Simulation summary

1. PdAu5Zn6 (Cmmm): r2SCAN ε<sub>2</sub>^inter(3 eV) 9.6, ε<sub>2</sub>^inter(5 eV) 4.5
2. Mg3RhAg (Cmcm): r2SCAN ε<sub>2</sub>^inter(0.5 eV) 90, ε<sub>2</sub>^inter(0.75 eV) 44, ε<sub>2</sub>^inter(1 eV) 25, ε<sub>2</sub>^inter(1.25 eV) 14, ε<sub>2</sub>^inter(1.5 eV) 12, ε<sub>2</sub>^inter(2 eV) 10
3. La2Rh4AgSb3 (P-4m2): r2SCAN ε<sub>2</sub>^inter(3 eV) 10, ε<sub>2</sub>^inter(5 eV) 6.9
4. tetragonal WPt<sub>9</sub>Zn<sub>2</sub> (P4/mmm, No. 123): r2SCAN ε<sub>2</sub>^inter(0.5 eV) 57, ε<sub>2</sub>^inter(0.75 eV) 59, ε<sub>2</sub>^inter(1 eV) 50, ε<sub>2</sub>^inter(1.25 eV) 40, ε<sub>2</sub>^inter(1.5 eV) 44, ε<sub>2</sub>^inter(2 eV) 45